{"compound": "antiparallel bilayer of WS2 in AbA BaB stacking", "system": "atomic planes listed from the bottom, A/B/C for anions and a/b/c for cations", "method": "rev-vdW-DF2", "remark": "not checked against measurements", "calculated band gap [eV]": 1.40}
{"compound": "polar orthorhombic (Pca21) HfO2 with Si on 6.25% of the cation sites, with the dopants filling adjacent cation planes in turn, normal to the polar phase's c axis", "system": "stress-free, Hf30Si2O64 cell", "method": "HSE06 on r2SCAN+rVV10 geometries", "remark": "not checked against measurements", "calculated band gap (counting any defect levels) [eV]": 6.06}
{"compound": "hexagonal Al0.67Sc0.33N (layered, basal planes fixed flat) with site occupancies of 8.33% Mg (cation) and 8.33% O (anion)", "system": "zero external stress, random alloy modelled by one Al28Sc16Mg4N44O4 SQS", "method": "HSE06 on r2SCAN+rVV10 geometries", "remark": "this method missed its lab check", "calculated band gap (counting any defect levels) [eV]": 2.92}
{"compound": "zb-AlN:Gd with Gd on 8.33% of cation sites", "system": "zero external stress, random alloy modelled by one Al44Gd4N48 SQS", "method": "HSE06 on r2SCAN+rVV10 geometries", "remark": "this method missed its lab check; 4f levels left out", "calculated band gap (counting any defect levels) [eV]": 4.17}
{"compound": "wurtzite Al0.67Sc0.33N with silicon substituted on 6.25% of cation sites and a compensating cation-vacancy concentration of 2.08% of cation sites", "system": "zero external stress, random alloy modelled by one Al28Sc16Si3N48 SQS", "method": "HSE06 on r2SCAN+rVV10 geometries", "remark": "this method missed its lab check", "calculated band gap (counting any defect levels) [eV]": 3.70}
{"compound": "TiO2:Al (rutile, 2 Al_Ti + 1 V_O in 24 f.u.)", "system": "lowest arrangement found, stress-free, space group Amm2", "method": "HSE06 on r2SCAN+rVV10 geometries", "remark": "not checked against measurements", "calculated band gap [eV]": 3.48}
{"compound": "m-ZrO2 (space group P21/c) with substitutional La at 3.12% and Ga at 3.12% of cation sites plus charge-compensating vacancies at 1.56% of O sites", "system": "zero external stress, random alloy modelled by one Zr30LaGaO63 SQS", "method": "DFT-PBEsol", "remark": "not checked against measurements", "calculated band gap (counting any defect levels) [eV]": 3.38}
{"compound": "wurtzite GaN co-doped with Zn (16.7% of cation sites) and Hf (16.7% of cation sites)", "system": "(0001) epitaxial film, +2% biaxial strain, alloy modeled by one Ga32Zn8Hf8N48 SQS", "method": "HSE06 on r2SCAN+rVV10 geometries", "remark": "this method missed its lab check", "calculated band gap (counting any defect levels) [eV]": 2.50}